r2SCAN gives Sc on top of SiGe(001) an interfacial energy per unit area (γ_int) of -2.59 J m-2. r2SCAN gives TiSi2 on top of CdSe(10-10) an interfacial energy per unit area (γ_int) of 0.836 J m-2. r2SCAN predicts that Al on top of Ga2AsP(001) has an interfacial energy per unit area (γ_int) of 0.523 J m-2. r2SCAN predicts that Ba on Ga2AsP(001) has an interfacial energy per unit area (γ_int) of -1.76 J m-2. r2SCAN predicts that HfC on top of CdZnTe2(001) has an interfacial energy per unit area (γ_int) of 1.26 J m-2. r2SCAN gives NiGe on top of CdZnTe2(001) an interfacial energy per unit area (γ_int) of 1.19 J m-2.